Calculated properties

| Compound | Symmetry | Case | Functional | Cell length c [angstrom] | Density [g/cm³] | Average nearest-neighbor distance ⟨d_NN⟩ [angstrom] | Minimum first-shell distance around Pt [angstrom] | Distance from platinum to the furthest atom in its first coordination sphere [angstrom] | Lattice strain perpendicular to the (100) planes [%] |
|---|---|---|---|---|---|---|---|---|---|
| PtNi₃AuZn₃ | P-4m2 | +1.6% (100) biaxial strain | PBE | 7.672 | 11.72 | 2.646 | 2.657 | 2.735 | -2.164 |